Calculated properties

1. Al₃La₂Ge (R3̄m): r2SCAN meta-GGA Fermi-level density of states 0.47 per eV per atom
2. Fe2Sn3 (P-4c2): r2SCAN meta-GGA Fe 3d PDOS at EF (states/eV/Fe atom) 0.16, Sn 5s PDOS at EF (states/eV/Sn atom) 0.007, Sn 5p PDOS at EF (states/eV/Sn atom) 0.029
3. Ga₃Au₄Ca₂Sb (P4̄m2): r2SCAN meta-GGA unscreened Drude plasma frequency ħω_p 5.31 eV, lowest bare plasma energy over all polarisations 3.96 eV, lowest plasmon energy ħω_pl 12.31 eV, plasmonic figure of merit −ε′/ε″ at 633 nm 0.62, opaque-surface solar absorptance α_sol 33 %, light transmittance τv of a 10 nm layer 33 %
4. Zn₃SrGe₂ (C2/m): r2SCAN meta-GGA absorptive part of the interband relative permittivity at 0.5 eV 28, absorptive part of the interband relative permittivity at 0.75 eV 34, absorptive part of the interband relative permittivity at 1 eV 29, absorptive part of the interband relative permittivity at 1.25 eV 28, absorptive part of the interband relative permittivity at 1.5 eV 23, absorptive part of the interband relative permittivity at 2 eV 26
5. GaNiV (P6₃/mmc): r2SCAN meta-GGA volume dependence of the magnetic moment, ∂ln m/∂ln V 1.95, bulk modulus −V(∂P/∂V) 154 GPa
6. CuAgF₄ (I4/mcm): r2SCAN meta-GGA shear modulus 18.5 GPa, Young's modulus E 50.5 GPa, Poisson's ratio (μ) 0.37, crystal density 5.40 g/cm3, bulk modulus −V(∂P/∂V) 62.8 GPa, universal anisotropy index (5G_V/GR + KV/KR − 6) 0.48
7. ordered Ba₀.₅Sr₁.₅Ge (Pmc2₁): r2SCAN meta-GGA bulk modulus K 29 GPa
8. InAs (P4₂/mnm): r²SCAN+rVV10 ∂Eg/∂p 95.1 meV/GPa, computed dE_g/d ln V -5.21 eV, computed direct-gap volume deformation potential aV -5.19 eV, bulk modulus −V(∂P/∂V) 54.8 GPa [experiment: InAs (F-43m): pressure slope of the gap = 98 meV/GPa, bulk modulus = 58.4 GPa]
9. Rb3AlBi2 (Ibam): r²SCAN+SOC SOC-induced valence-band spin splitting 0.00 meV, k-linear spin-splitting coefficient of the valence band 0.00 eV Å, conduction-electron spin splitting 0.00 meV, spin-splitting parameter α of the conduction band 0.00 eV Å
10. AuNiAs₄ (P2₁/c): r2SCAN meta-GGA interband ε2 averaged over 800–2500 nm 25
11. ULi₂Cs₃Cl₉ (P3̄m1): HSE06 hybrid DFT computed Eg (direct) 3.30 eV
12. Y₂GdN₃ (P3̄m1): r2SCAN meta-GGA ⟨μ_spin(Gd)⟩ including induced moments 7 Bohr magnetons
13. CdMnV2O7 (C2): r²SCAN+U enthalpy of formation -2.20 eV atom⁻¹
14. ThCs₂Cl₆ (P3̄m1): HSE06 hybrid DFT computed Eg (direct) 6.34 eV, bandgap calculated with spin–orbit coupling (SOC) 6.29 eV, computed lowest direct bandgap including spin-orbit interaction 6.29 eV
15. Rb₂Sb₄S₇ (P1̄): r²SCAN+rVV10 Rb 4p electron count per atom (filled states) 6.0, band center ε_4p − E_VBM of occupied Rb states -10.25 eV, Sb 5s electron count per atom (filled states) 1.8, band center ε_5s − E_VBM of occupied Sb states -8.04 eV, Sb 5p electron count per atom (filled states) 2.5, S 3p electron count per atom (filled states) 4.7
16. Rh₂SrSi (Pmmn): r2SCAN meta-GGA enthalpy of formation -0.69 eV atom⁻¹